DFT results

r2SCAN+U shifted to the HSE06 gap predicts that YbMn(PO4)2 (space group P-1) has a refractive index at 589 nm in a direction 41° from the a axis of 1.72, a refractive index at 27° from [001] at a wavelength of 589 nm of 1.82 and a real part of the refractive index at 589 nm with the electric field 24° off the b axis of 1.90.
r2SCAN meta-GGA predicts that Sr$_2$Pd$_4$BiSb$_3$ (space group P$\bar{4}$m2) has a volume-normalized absorption cross section of a small nanosphere in water (400–700 nm) of 30 μm²/μm³ and a volume-normalized absorption cross section of a small nanosphere in water (700–1350 nm) of 5.9 μm²/μm³.
r2SCAN meta-GGA gives LaMn$_3$Ge$_2$ (space group P6$_3$/mmc) an imaginary part of the interband dielectric function at 3 eV of 11 and an imaginary part of the interband dielectric function at 5 eV of 10.
r2SCAN meta-GGA gives Rh$_2$TaGa (space group I4/mmm) a shear modulus G of 83.8 GPa, a Young's modulus E of 226 GPa, a Poisson's ratio of 0.35, a calculated density of 12.9 g/cc, a bulk modulus (K) of 242 GPa and a universal anisotropy index A^U of 1.3.